DFT results

| Compound | Space group | System | Theory | Work function [eV] |
|---|---|---|---|---|
| Co2Fe6N | - | slab model of the (101) surface, about 8 Å thick (on the ordered crystal's own axes) | GGA-PBEsol | 4.89 |
| Y2CuTe | Cmcm | (010) surface, 11.2 Å film | r2SCAN+SOC | 3.73 |
| PtRh | - | slab model of the (10-11) surface, about 9 Å thick ({533} on the underlying cubic axes), with Co for the outermost Pt | GGA-PBEsol | 4.94 |
| tetragonal AgBa5(101) surface | P4/mmm, tetragonal | 8.1 Å film | PBEsol+D3(BJ) | 2.37 |